DFT results

## interstitial H near the interface of pseudomorphic Ge on Si(001), 7.3 Å into the Ge from interface 1, bonded to 2 Ge at charge +1, bonded to 1 Ge at charge -1
TASK results
remark: one site in one model; a metastable level in HSE06; a charge may be bound only by the small cell; the same calculation in HSE06 missed its lab check
transition level above valence band of Ge (+1/0): 0.19 eV

## the reaction Mo((CH3)3CN)2Cl2* → Mo((CH3)3CN)2Cl* + Cl* on Mo(110) precovered with 11.4 O per nm², 1.75 nm² cell
r²SCAN+rVV10//rev-vdW-DF2 results
remark: the same calculation in rev-vdW-DF2 missed its lab check on clean surfaces' barriers; the layer rearranges into a higher form than its reference, and a lower one may exist; it may split as it lands; the layer has a lower arrangement that the search missed; the barrier may be too high, as the path starts above the reactants' lowest state
activation barrier from the adsorbed reactant: 1.02 eV

## initially bare TiN(100), with N replaced by 2 O at 11.2 per nm², recoil ejection of Ti from the surface, one trajectory with 11.6 eV imparted along the outward normal to Ti lying 0.44 Å below the uppermost atom and held to the surface by 5 Ti-O bonds, 0.71 nm² surface cell at 0 K
r²SCAN molecular dynamics results
force pulling the Ti back (at 8.05 fs): 2.71 eV/Å
force pulling the Ti back (at 16.75 fs): 3.84 eV/Å
force pulling the Ti back (at 24.8 fs): 4.45 eV/Å
force pulling the Ti back (at 36.21 fs): 4.15 eV/Å
force pulling the Ti back (at 50.79 fs): 2.50 eV/Å
force pulling the Ti back (at 67.63 fs): 1.46 eV/Å

## unmodified ZrO2(001) in the monoclinic phase, ordered monolayer of the carboxylic acid C7H6O2 (R-COOH → RCOO* + H*, R = phenyl, H* on a surface anion)
r²SCAN+rVV10 on rev-vdW-DF2 geometries results
remark: not checked against measurements; the surface may rebuild to a lower form; a small difference, which magnifies errors; at one density or more, includes a rearrangement of the surface
reaction energy per added molecule (on going from 2.48 to 3.73 per nm², negative if favourable): -2.5 eV